Calculated properties

Q: What does LDA give for LiZnPS4 in I-4 (-4.5% biaxial strain in the (001) plane)?
A: The strain energy per atom is 8.041 meV/atom and the average in-plane normal stress (+ tensile, − compressive) is -1.453 GPa.

Task: estimate the AM05 result for tetragonal KMgN2Sc in P-4m2 (+0.8% [001] uniaxial strain).
Answer: strain energy per atom 0.265 meV/atom and axial stress under uniaxial loading (tensile positive) 0.557 GPa

Task: estimate the PBEsol result for VTa2NbC4 in Pmm2 (-1.5% uniaxial strain along [100]).
Answer: strain energy per atom 3.764 meV/atom and axial stress under uniaxial loading (tensile positive) -7.472 GPa

Task: estimate the PBEsol result for 3C-CSi in F-43m (+1% isotropic strain within the (111) plane).
Answer: strain energy per atom 3.691 meV/atom and average in-plane normal stress (+ tensile, − compressive) 5.677 GPa

Q: What does LDA give for monoclinic HfO4Zr in Pc (+2% [010] uniaxial strain)?
A: The strain energy per atom is 4.404 meV/atom and the axial stress under uniaxial loading (tensile positive) is 6.531 GPa.

Task: estimate the vdW-DF2 result for tetragonal PbSeSnTe in P4/mmm (-3% isotropic strain within the (001) plane).
Answer: strain energy per atom 21.17 meV/atom and average in-plane normal stress (+ tensile, − compressive) -3.428 GPa

Q: What does PBE+D3(BJ) give for trigonal ClPZr in P3m1 (+2.4% isotropic strain within the (0001) plane)?
A: The strain energy per atom is 8.757 meV/atom and the average in-plane normal stress (+ tensile, − compressive) is 2.744 GPa.

Task: estimate the PET-OMAD-S (machine-learned potential) result for an atomically thin sheet of GeSb2Te4 (+0.5% in-plane uniaxial strain perpendicular to the shortest lattice vector).
Answer: strain energy per atom 0.088 meV/atom and uniaxial membrane stress (negative in compression) 0.263 N/m

Q: What does MACE-MPA-0 (machine-learned potential) give for SrCaCo2O4 in I4/mmm (-0.75% biaxial strain in the (110) plane)?
A: The strain energy per atom is 0.638 meV/atom and the average in-plane normal stress (+ tensile, − compressive) is -1.066 GPa.

Task: estimate the PET-OMAD-S (machine-learned potential) result for fcc Cu (+2% isotropic strain within the (001) plane).
Answer: strain energy per atom 2.910 meV/atom and average in-plane normal stress (+ tensile, − compressive) 1.826 GPa

Q: What does PET-OMAD-S+D3(BJ) (machine-learned potential) give for trigonal HfSSe in P3m1 (+2% isotropic strain within the (0001) plane)?
A: The strain energy per atom is 7.398 meV/atom and the average in-plane normal stress (+ tensile, − compressive) is 2.694 GPa.

Q: What does PBEsol give for monoclinic HfO4Si in P2_1 (-1% isotropic strain within the (001) plane)?
A: The strain energy per atom is 0.314 meV/atom and the average in-plane normal stress (+ tensile, − compressive) is -0.258 GPa.